Calculated properties

formula  space group  system  functional  remark  anisotropic component (A∥ − A_iso)/2 of the ⁹¹Zr hyperfine tensor [MHz]
monoclinic ZrO2  P21/c  interstitial O, charge +1, spin 1/2, about C1 symmetry, nucleus: Zr with 8 O at 2.07 to 2.59 Å, 2.59 Å from the atom with the most spin  r2SCAN on HSE06 geometries  this charge is never the stable one; the isotropic part lacks core polarization; in a test radical the isotropic part was over 25% off the all-electron value  0.10
hafnium zirconium oxide HfZrO4  Pc, monoclinic  C at the O position next to an O vacancy, polar orthorhombic phase, Hf and Zr in alternate (001) planes, charge +1, spin 1/2, on the O site with 2 Hf and 2 Zr at a mean 2.19 Å and the O site with 2 Hf and 2 Zr at a mean 2.19 Å, about C1 symmetry, nucleus: Zr with 6 O at 2.06 to 2.37 Å and 1 C at 2.45 Å, 2.45 Å from the atom with the most spin  r2SCAN on HSE06 geometries  this charge is never the stable one; the isotropic part lacks core polarization; in a test radical the isotropic part was over 25% off the all-electron value  -7.88